Simulation summary

r2SCAN+U fit to orders, Monte Carlo predicts that Mo2O3 (R-3c, rhombohedral) (transition: Néel) has a Néel point from a spin-model fit to magnetic orders of 773 K.
r2SCAN predicts that HgCd2TeSe2 (Imm2, orthorhombic) has a net magnetization of 0.00 μB/atom.
r2SCAN+rVV10 gives InNbTe3 (Pnma) a V/N of 28.8 Å³/atom.
r2SCAN+rVV10 predicts that Zr2SiSe6 (Pm, monoclinic) has a net magnetization of 0.00 μB/atom.
r2SCAN predicts that theta-TaN has a net magnetization of 0.00 μB/atom.
r2SCAN predicts that ZnNbN (P4mm) has a net magnetization of 0.00 μB/atom.
r2SCAN gives Fe3RuAl8 (P42/mnm, tetragonal) a compression modulus of 137 GPa.
r2SCAN+rVV10 predicts that Sc2Pd5Bi3 (Cm) has a formation energy from the elements of -0.57 eV/atom.